{"formula": "tetragonal Ga6HfMg", "sg": "P4/mmm", "xc": "N12", "ΔEf [eV/atom]": -0.3}
{"formula": "orthorhombic Zn2Mg3Au", "sg": "Amm2", "xc": "PBEsol", "remark": "without LO-TO splitting", "highest optical phonon frequency at Γ [1/cm]": 308}
{"formula": "trigonal Sc2S", "sg": "P-3m1", "case": "+1.2% uniaxial strain along [1-100]", "xc": "r2SCAN", "a-axis lattice constant [Å]": 3.570, "unit cell dimension c [Å]": 5.729, "density ρ [g/cm³]": 3.228, "avg. NN distance rNN [Å]": 2.564, "d_min(S–first shell) [Å]": 2.564, "maximum distance from S to its first-shell neighbors [Å]": 2.569}
{"formula": "rhombohedral In4ZnCdO8", "sg": "R3m", "case": "+1.6% biaxial strain in the (0001) plane, other dimensions held", "xc": "MACE-MPA-0 (machine-learned potential)", "lowest optical phonon frequency at Γ (imaginary shown as negative) [1/cm]": 71.09}
{"formula": "tetragonal Sc2Ca3O6", "sg": "I4/mmm", "case": "on the lattice of Ca3Al2O6", "xc": "HSE06", "calculated bandgap [eV]": 4.6}
{"formula": "Pb2CGe", "sg": "P63mc", "xc": "PBEsol", "DOS near EF (about ±0.2 eV) [states/eV per atom]": 0.359, "Voigt–Reuss–Hill shear modulus [GPa]": 18.30, "aggregate Young's modulus Y (VRH) [GPa]": 49.57, "elastic tensor component C11 [GPa]": 77.80, "elastic tensor component C12 [GPa]": 44.53, "elastic tensor component C13 [GPa]": 41.68}
{"formula": "orthorhombic Al3Pd6Nb2Ta", "sg": "Cmmm", "xc": "PET-OMAD-S (machine-learned potential)", "Voigt–Reuss–Hill shear modulus [GPa]": 67.29, "aggregate Young's modulus Y (VRH) [GPa]": 179.6, "largest normal-mode wavenumber at the simulation cell's Brillouin-zone center [1/cm]": 337.9, "formation energy referenced to the P4/mmm phases of NbPd2Al and TaPd2Al [meV per atom]": -1.432, "VRH Poisson's ratio": 0.335, "polycrystalline longitudinal sound velocity [km/s]": 5.175}
{"formula": "rhombohedral Ga2SeS", "sg": "R3m", "case": "+2% biaxial strain in the (0001) plane, other dimensions held", "xc": "PET-OMAD-S+D3(BJ) (machine-learned potential)", "strain energy per atom [meV per atom]": 7.049, "mean in-plane stress σ∥ (positive = tensile) [GPa]": 2.522}
{"formula": "Mg2PbSe3", "sg": "C2/m", "xc": "PBEsol", "largest normal-mode wavenumber at the simulation cell's Brillouin-zone center [1/cm]": 294.2}
{"formula": "trigonal ZrMgTeO6", "sg": "P312", "case": "+3% biaxial strain in the (11-20) plane, other dimensions held", "xc": "HSE06", "avg. NN distance rNN [Å]": 1.977, "d_min(Mg–first shell) [Å]": 2.185, "maximum distance from Mg to its first-shell neighbors [Å]": 2.451}
{"formula": "LaPtBiO6", "sg": "P312", "xc": "PBEsol", "Voigt–Reuss–Hill shear modulus [GPa]": 47.72, "aggregate Young's modulus Y (VRH) [GPa]": 127.8, "elastic tensor component C11 [GPa]": 224.0, "elastic tensor component C12 [GPa]": 123.6, "elastic tensor component C13 [GPa]": 101.8}
{"formula": "hexagonal SrSi4O9", "sg": "P-6c2", "xc": "r2SCAN+D3(BJ)-ATM", "me* [mₑ]": 0.53}